Calculated properties

rhombohedral TlHoSe$_{2}$ (space group No. 166), n-type carriers
functional: HSE06 hybrid DFT
Seebeck coefficient (1e+18 cm⁻³ doping, 600 K): -702 μV K⁻¹
Seebeck coefficient (1e+19 cm⁻³ doping, 600 K): -504 μV K⁻¹
Seebeck coefficient (1e+20 cm⁻³ doping, 600 K): -310 μV K⁻¹
Seebeck coefficient (1e+21 cm⁻³ doping, 600 K): -140 μV K⁻¹

triclinic La$_{3}$(BO$_{3}$)S$_{3}$ (space group No. 2)
functional: r²SCAN + SOC
undoped Seebeck coefficient along the best-conducting direction at 900 K: -597 μV K⁻¹
undoped Seebeck coefficient along the second-best conducting direction at 900 K: -998 μV K⁻¹
S (undoped, third-best conducting axis, 900 K): 1145 μV K⁻¹

orthorhombic LiTaO$_{3}$ (space group No. 62), $\mathrm{W_{Ta}}$ center
functional: r²SCAN with HSE06 band edges
ZPL for capture of a valence-band hole (initial charge state 0): 3.38 eV
relaxation energy E$_{rel}$ (hole capture, initial charge 0): 0.93 eV
average vibrational quantum for hole capture by a center of charge 0: 85 meV
peak emission energy E$_{em}$ for hole capture at charge 0 (if radiative): 2.45 eV
full width at half maximum of the emission band at room temperature for hole capture at charge 0: 0.69 eV

rhombohedral Ba$_{2}$AlRuO$_{6}$ (space group No. 166)
functional: r²SCAN + SOC
MCA constant: -0.17 MJ/m³
magnetic anisotropy ΔE: -0.14 meV per magnetic atom

rhombohedral SbAsTeSe$_{2}$ (space group No. 160)
functional: HSE06 + SOC
undoped Seebeck coefficient at 900 K: -29 μV K⁻¹

Co2Ni7Pt2 (space group C2/m)
functional: r2SCAN meta-GGA
V$_{zz}$ at the Pt nucleus: 2.78 ×10²¹ V/m²
(V$_{xx}$ − V$_{yy}$)/V$_{zz}$ at the Pt site: 0.54

monoclinic CaTi$_{2}$S$_{4}$ (space group No. 12)
functional: r²SCAN + SOC
MCA constant: 0.024 MJ/m³
magnetic anisotropy ΔE: 0.011 meV per magnetic atom

orthorhombic Ti$_{2}$Rh$_{5}$Ir (space group No. 55), 193Ir Mössbauer spectrum
functional: r2SCAN meta-GGA
electric quadrupole splitting at the iridium nucleus: -1.09 mm/s
V$_{zz}$ at the Ir nucleus: -7.06 ×10²¹ V/m²
(V$_{xx}$ − V$_{yy}$)/V$_{zz}$ at the Ir site: 0.16

orthorhombic Nb$_{14}$IrGa (space group No. 65)
functional: r2SCAN meta-GGA
V$_{zz}$ at the Ir nucleus: 13.6 ×10²¹ V/m²
(V$_{xx}$ − V$_{yy}$)/V$_{zz}$ at the Ir site: 0.26
Ir quadrupolar coupling constant C$_{Q}$ (absolute value): 268 MHz
highest pure quadrupole resonance frequency of iridium: 136 MHz

orthorhombic Co$_{2}$Ni$_{5}$Ir (space group No. 71)
functional: r2SCAN meta-GGA
Ir quadrupolar coupling constant C$_{Q}$ (absolute value): 204 MHz
highest pure quadrupole resonance frequency of iridium: 118 MHz

Cu2CdSiSe2S2 (space group C2)
functional: GW (G0W0@r²SCAN)
calculated bandgap energy: 1.90 eV

monoclinic Ga$_{2}$O$_{3}$, nearest-neighbor $\mathrm{Hf_{Ga}}$–$\mathrm{V_{O}}$ pair
functional: PBE0
remark: at or just beyond a band edge in HSE06
ε(+1/0) − E$_{v}$: 4.69 eV
E$_{c}$ − ε(+1/0): 0.22 eV

M'-LuTaO4 (space group P2/c), interstitial Ta
functional: r²SCAN with HSE06 band edges
ΔE$_{b}$ (classical, nonradiative hole capture, q = +4): 0.67 eV

Y2ZnS (space group Cmcm)
functional: r2SCAN meta-GGA
energy of the lowest-lying plasmon: 13.48 eV

tetragonal ordered Mg$_{0.2}$Cd$_{0.8}$Te (space group No. 119)
functional: r²SCAN+rVV10 and r²SCAN
m$_{pol}$ (holes): 0.70 mₑ

Ag2ZnSnTeS3 (space group Cm)
functional: r²SCAN+rVV10
Ag RMS displacement per axis at 298 K: 0.183 angstrom
Zn RMS displacement per axis at 298 K: 0.132 angstrom
Sn RMS displacement per axis at 298 K: 0.113 angstrom
Te RMS displacement per axis at 298 K: 0.128 angstrom
S RMS displacement per axis at 298 K: 0.128 angstrom

tetragonal Cu$_{4}$AuZn$_{4}$ (space group No. 139)
functional: r2SCAN meta-GGA
Au quadrupolar coupling constant C$_{Q}$ (absolute value): 43.4 MHz
highest pure quadrupole resonance frequency of gold: 21.7 MHz

rhombohedral ZrNb$_{2}$Fe$_{9}$ (space group No. 166)
functional: r²SCAN + SOC
m$_{orb}$(Zr) for M ∥ c: -0.018 Bohr magnetons
zirconium orbital moment m$_{orb}$ for S ∥ a: -0.013 Bohr magnetons

monoclinic BaIn$_{2}$O$_{4}$ (space group No. 11)
functional: r2SCAN meta-GGA
m$_{pol}$ (holes): 8.2 mₑ

X1-Y$_{2}$SiO$_{5}$, $\mathrm{Si_{i}}$ center
functional: r²SCAN with HSE06 band edges
remark: further charges may be stable
E$_{c}$ − ε(-2/-3): 0.48 eV

triclinic K$_{2}$U$_{3}$O$_{8}$(TeO$_{3}$)$_{2}$ (space group No. 2)
functional: GW (G0W0@r²SCAN)
calculated bandgap energy: 4.15 eV

trigonal Sc$_{3}$AuCN (space group No. 164)
functional: r2SCAN meta-GGA
shortest Sc–C bond length: 2.19 angstrom
shortest Sc–N bond length: 2.22 angstrom
shortest Sc–Au bond length: 2.86 angstrom

alpha-GeTe, $\mathrm{B_{Ge}}$ center
functional: HSE06 hybrid DFT
ε(+1/0) − E$_{v}$: 0.46 eV
E$_{c}$ − ε(+1/0): 0.26 eV
ε(0/-1) − E$_{v}$: 0.71 eV
E$_{c}$ − ε(0/-1): 0.01 eV

triclinic Ni$_{3}$Pd$_{2}$Pt$_{6}$ (space group No. 2)
functional: r2SCAN meta-GGA
(V$_{xx}$ − V$_{yy}$)/V$_{zz}$ at the Pd site: 0.47

monoclinic Sr$_{2}$Al$_{2}$GeO$_{7}$ (space group No. 4)
functional: r2SCAN meta-GGA
remark: signs depend on the cell's orientation
ionic contribution to the electro-optic coefficient r$_{52}$: 0.01 pm/V

rhombohedral RhPt$_{2}$Cu (space group No. 166)
functional: r²SCAN + SOC
m$_{orb}$(Rh) for M ∥ c: 0.029 Bohr magnetons
m$_{orb}$(Pt) for M ∥ c: 0.023 Bohr magnetons
rhodium orbital moment m$_{orb}$ for S ∥ a: 0.025 Bohr magnetons
platinum orbital moment m$_{orb}$ for S ∥ a: 0.039 Bohr magnetons

trigonal ScZrAu$_{2}$Zn$_{2}$ (space group No. 164), 197Au Mössbauer spectrum
functional: r2SCAN meta-GGA
electric quadrupole splitting at the gold nucleus: 4.01 mm/s
V$_{zz}$ at the Au nucleus: 37.8 ×10²¹ V/m²
(V$_{xx}$ − V$_{yy}$)/V$_{zz}$ at the Au site: 0.00

monoclinic Pd$_{3}$Au$_{2}$In$_{4}$ (space group No. 12), 197Au Mössbauer spectrum
functional: r2SCAN meta-GGA
electric quadrupole splitting at the gold nucleus: 1.87 mm/s
V$_{zz}$ at the Au nucleus: 15.9 ×10²¹ V/m²
(V$_{xx}$ − V$_{yy}$)/V$_{zz}$ at the Au site: 0.83

tetragonal Sc$_{2}$Rh$_{5}$GaB$_{2}$ (space group No. 127), hole transport
functional: r²SCAN + SOC
remark: The undoped crystal's own electrons and holes change the coefficient by 10 μV/K or more up to 10²¹ per cm³ at 300 K, up to 10²¹ at 600 K and up to 10²¹ at 900 K, and the second set's often at heavier doping and lower temperature too. Those values hang on the overlap, and on giving electrons and holes the same relaxation time. r2SCAN can close a real gap
Seebeck coefficient (1e+21 cm⁻³ doping, 900 K): 39 μV K⁻¹

trigonal CsSb(PO$_{4}$)$_{2}$ (space group No. 147), hole transport
functional: HSE06 + SOC
maximum power factor divided by relaxation time at 900 K: 19 ×10¹⁰ W/(m K² s)

tetragonal YbIr$_{2}$Si$_{2}$ (space group No. 139), 193Ir Mössbauer spectrum
functional: r2SCAN meta-GGA
electric quadrupole splitting at the iridium nucleus: 0.11 mm/s
V$_{zz}$ at the Ir nucleus: 0.71 ×10²¹ V/m²
(V$_{xx}$ − V$_{yy}$)/V$_{zz}$ at the Ir site: 0.00

orthorhombic ordered AgSn$_{0.5}$Ge$_{0.5}$S$_{2}$ (space group No. 31), $\mathrm{Ag_{Sn}}$ center
functional: HSE06 hybrid DFT
ε(-1/-3) − E$_{v}$: 1.96 eV
E$_{c}$ − ε(-1/-3): 0.23 eV